| Crystal | Space group | System | Method | Remark | Result |
|---|---|---|---|---|---|
| (100) tetragonal YRhAu2 surface | I-4m2 | 6.2 Å film | PET-MAD-S 1.6 (machine-learned potential) | - | surface formation energy 1.39 J m-2 |
| tetragonal CaGa4 | I4/mmm | La replacing Ca (LaCa), 1 in 9 | DFT-LDA | - | DOS within ~0.4 eV of EF 0.263 states/eV per atom |
| LiSrP | P63/mmc | - | HSE06 hybrid DFT | - | unit-cell parameter a 4.361 angstrom; c 8.037 angstrom; density 3.150 g/cm³; mean nearest-neighbour distance 2.752 angstrom; minimum interatomic distance 2.518 angstrom |
| (110) tetragonal MnAlSi surface | I4mm | 6.4 Å film | GGA-PBEsol | - | magnetic moment 0.44 μB/atom |
| (111) cubic Rh3Ga surface | Pm-3m | 8.8 Å film | HSE12s | - | calculated energy gap 0.00 eV |
| MgAg2SnSe4 | I-42m | - | SevenNet-l3i5 (machine-learned potential) | - | VRH shear modulus G 12.44 GPa; aggregate Young's modulus Y (VRH) 34.13 GPa; elastic stiffness coefficient c11 54.12 GPa; elastic stiffness coefficient c12 40.20 GPa; elastic stiffness coefficient c13 38.27 GPa; elastic stiffness coefficient c33 56.19 GPa |
| trigonal Zr8In2C3N3 | P-3m1 | neutral vacant C site (VC) (site 1 of 2), 48-atom cell, from the pure elements | HSE06 hybrid DFT | doubtful: it includes the strain energy of another functional's geometry | defect formation energy 1.94 eV |
| RuCu3Al8 | Pm-3m | neutral Ru-on-Al antisite, 24-atom cell, from the pure elements | HSE06 hybrid DFT | doubtful: it includes the strain energy of another functional's geometry | defect formation energy 1.07 eV |
| (100) monoclinic Au3Ag7 surface | C2/m | 7.9 Å film | GGA-PBEsol | - | surface formation energy 1.22 J m-2 |
| (100) orthorhombic KGeNO surface | Pca21 | 14.4 Å film | DFT-LDA | - | electron affinity (EA) 2.59 eV |
| orthorhombic Zn3S2Se | Cmc21 | - | MACE-MPA-0 (machine-learned potential) | - | volume per atom 21.4 Å³ per atom |
| hexagonal Nb2Mn3Al | P63/mmc | - | r2SCAN meta-GGA | - | formation energy -0.12 eV atom⁻¹ |
| (0001) rhombohedral Ca2Y2Au3 surface | R-3m | 16.3 Å film | r2SCAN meta-GGA | - | work function 2.71 eV |
| LaYAsSb | R3m | (11-20) surface, 4.3 Å film | HSE12s | doubtful: it includes the strain energy of another functional's geometry | surface formation energy 0.91 J m-2 |
| monoclinic MgHg2Se3 | Cm | - | PET-MAD-S 1.6 (machine-learned potential) | - | B0 46 GPa |
| tetragonal ordered Hf2In0.5Ga0.5 | P4/mcc | - | HISS | - | DOS within ~0.4 eV of EF 0.688 states/eV per atom |
| 6R-tantalum disulphide | - | Ge replacing S (GeS) (site 3 of 4), 1 in 16 | rVV10 | - | DOS within ~0.4 eV of EF 0.542 states/eV per atom |
| monoclinic Sr2Bi2O5 | P21/c | Cd replacing Bi (CdBi), 1 in 8 | HSE06 hybrid DFT | doubtful: a missing or small moment may come from starting with too little spin, or none | calculated widest DOS gap near the Fermi level EF 2.812 eV; calculated gap between the highest occupied and lowest unoccupied levels 0.000 eV |
| cubic CoPSe (cobalt phosphoselenide) | P213 | neutral Co-on-Se antisite defect (CoSe), 48-atom cell | r2SCAN meta-GGA | - | mean radial shift ⟨Δr⟩ of the defect's first neighbours (negative if inward) -0.028 angstrom; largest host-atom relaxation distance 0.316 angstrom |
| hexagonal ordered Hf0.5Zr0.5N | P63/mmc | - | HSE06 hybrid DFT | - | calculated energy gap 0.00 eV |
| tetragonal RbKCa2Sb2 | P4mm | neutral vacant Rb site (VRb), 24-atom cell, from the pure elements | GGA-PBEsol | doubtful | defect formation energy 2.26 eV |
| (10-10) trigonal Au3Bi5Sb surface | P31m | 17.6 Å film | optPBE-vdW | - | work function 4.26 eV |
| monoclinic YScN2 | C2/m | neutral vacant N site (VN) (next to 1 Sc and 5 Y), 32-atom cell, from the pure elements | SevenNet-l3i5+D3(BJ) (machine-learned potential) | - | defect formation energy 3.45 eV |
| orthorhombic YCo2AlC | Cmcm | Rh replacing Co (RhCo), 1 in 12 | optB88-vdW | - | DOS within ~0.4 eV of EF 0.610 states/eV per atom |
| CsSmS2 | R-3m | - | r2SCAN meta-GGA | - | magnetic moment 1.25 μB/atom |
| orthorhombic MgB4 (magnesium tetraboride) | Pnma | Ru replacing Mg (RuMg), 1 in 8 | r2SCAN meta-GGA | doubtful: the moment doesn't fit the electron count, so bands are partly filled on this k-mesh | total spin moment per cell 0.889 Bohr magnetons; highest spin magnetic moment among all atomic sites 0.619 Bohr magnetons |
| tetragonal Sc5AuAl4 | P4/mmm | - | HSE06 hybrid DFT | - | DOS within ~0.4 eV of EF 0.472 states/eV per atom |
| tetragonal V3Mo2Al | P4/mmm | - | AM05 | - | DOS within ~0.4 eV of EF 0.864 states/eV per atom |
| (100) orthorhombic Mg2ZnS2Se surface | Cmc21 | 11.9 Å film | HISS | - | ionization potential (IP) 6.97 eV |
| (11-20) hexagonal ordered Hf0.5Zr0.5B2 surface | P6/mmm | 6.3 Å film | HSE06 hybrid DFT | - | calculated energy gap 0.00 eV |
| Rb3KNa2Bi2 | P3m1 | neutral K-on-Rb antisite (next to 4 Bi, 3 Na and 4 Rb), 32-atom cell, from the pure elements | r2SCAN meta-GGA | - | defect formation energy -0.02 eV |
| tetragonal TiNbAu8 | P4/m | - | SevenNet-l3i5 (machine-learned potential) | - | volume per atom 17.7 Å³ per atom |